First-principles data

Crystal, Space group, System, Functional, Remark, Result
rutile TiO2, P42/mnm, "interstitial H, charge 0, spin 1/2, about C1 symmetry", HSE, -, net spin on all the H atoms 0.00 electrons; net spin on all the O atoms 0.05 electrons; net spin on all the Ti atoms 0.95 electrons
monoclinic HfO₂, -, "vacancy–W defect pair (V_Hf–W_Hf), most favourable atomic arrangement for each defect charge", r²SCAN, not checked against measurements, "relaxation volume (charge -3, Fermi level at the valence band top) 3.4 Å³; relaxation volume (charge -3, Fermi level at the conduction band bottom) 0.8 Å³"
amorphous SiO₂ with 4.1 OH/nm², -, "tetrakis(ethylmethylamido)hafnium adsorbed on a full inhibitor layer of acetic acid (bound by AcOH + OH* → C2H3O2* + H2O; 3.4 per nm²), surface cell area 1.45 nm², p = 10 Pa", transition-state theory on HSE06-D3(BJ)//r2SCAN+rVV10, not checked against measurements; one patch of a glass that a learned potential made; the slab has a lower form; with estimated vibrations, "log10 of the equilibrium fractional coverage by the intact molecule, ignoring reactions (250 °C) -12.5"
"HfI₄ + SiH₃ → HfI₃ + SiH₃I (abstraction, gas phase)", -, -, transition-state theory with Eckart tunneling on ωB97M-V//ωB97X-D3(BJ), not checked against measurements; a lower saddle may exist; strong spin-orbit coupling is left out, "log10 of the reaction probability per collision (100 °C, high-pressure limit) -9.8; log10 of the reaction probability per collision (200 °C, high-pressure limit) -8.7; log10 of the reaction probability per collision (300 °C, high-pressure limit) -8.0; log10 of the reaction probability per collision (400 °C, high-pressure limit) -7.5"
amorphous In-Ga-Zn-O (In:Ga:Zn = 2:1:2), -, "Zn atom (bonded to 4 O; 2.76 Å from the defect) at an O vacancy holding two H (charge +2; as one H on metal and a hydroxyl; the missing O was bonded to 3 In and 1 Ga; nearest metals Ga at 1.8 Å, In at 2.3 Å, In at 2.5 Å, In at 2.5 Å and Ga at 3.6 Å)", r²SCAN, "not checked against measurements; a learned potential made the glass; without the cell's charged background, about 0.2 eV higher per unit of positive charge; with the core hole its sign may differ", initial-state Zn 1s binding-energy shift (relative to its element's mean in the defect-free film) 0.47 eV; initial-state Zn 1s binding-energy shift (relative to the same atom without the defect) 0.14 eV
the gas-phase dissociative electron attachment e⁻ + Mo(EtCp)2 → Mo(EtCp) + EtCp⁻, -, -, PBE0-D3(BJ)//ωB97X-D3(BJ), not checked against measurements, thermochemical threshold energy at 0 K 3.78 eV
CH₂OH⁺ + C₂F₅ + 2e⁻ fragmentation channel of gas-phase C₂F₅CH₂OH under electron impact, -, "parent molecule: 2,2,3,3,3-pentafluoro-1-propanol", B2GP-PLYP-D3(BJ)//ωB97X-D3(BJ), this method's mean absolute error is over its lab check's limit, thermochemical threshold energy at 0 K 11.34 eV
free-standing θ-Al₂O₃(100) slab (C2/m) with 6 cation layers, -, "indices based on a 11.8 × 2.9 × 5.6 Å unit cell, 2×1 supercell, coverage of 2 H₂O per 33 Å² on each side", PBEsol on r2SCAN+rVV10 geometries, not checked against measurements; sensitive to the arrangement of H, magnitude of the difference between its faces' vacuum levels 0.00 eV
interstitial O₂ molecule in amorphous In-Ga-Zn oxide (In:Ga:Zn = 1:2:1), -, "at a site beside a void where it rests at charge 0 as a triplet O2 molecule, with O bonded to In at 2.59 Å, and O bonded to In at 2.45 Å, Fermi level at the conduction band minimum, against O2 gas", HISS, "a learned potential made the glass; not checked against measurements, and a related check on crystals missed; without dispersion; one site in one model; includes a lasting rearrangement of the glass", formation energy (charge -1) -1.22 eV
the gas-phase reaction B(NMe2)2(OiPr) → B(NMe2)2 + OiPr, -, -, a collision-limit estimate on CCSD(T)//PBE0-D3(BJ), not checked against measurements, log10 of an upper bound on the high-pressure rate constant in s⁻¹ (200 °C) -39.1; log10 of an upper bound on the high-pressure rate constant in s⁻¹ (300 °C) -28.7; log10 of an upper bound on the high-pressure rate constant in s⁻¹ (400 °C) -21.4
the coincidence interface of Cu(111) with Ti(0001), -, "matched at 4:3 surface cells, rotated by 30°, Ti strained by -0.6% and -0.6%", r²SCAN, not checked against measurements; an idealized interface, "work of cleaving inside the Cu, leaving its interfacial layer attached 2.93 J/m²"
the reaction CHCH(O)CHC* + O* → CCHCH(C)O* + OH* on Ir(111), -, -, harmonic transition-state theory on r2SCAN+rVV10//rev-vdW-DF2, the same calculation in rev-vdW-DF2 missed its lab check on barriers; a much lower path may exist, "log10 of the forward rate constant in s⁻¹ (200 °C, per site at unit coverages) -3.2; log10 of the forward rate constant in s⁻¹ (300 °C, per site at unit coverages) -0.3; log10 of the forward rate constant in s⁻¹ (400 °C, per site at unit coverages) 1.8; log10 of the backward rate constant in s⁻¹ (300 °C, per site at unit coverages) 1.2"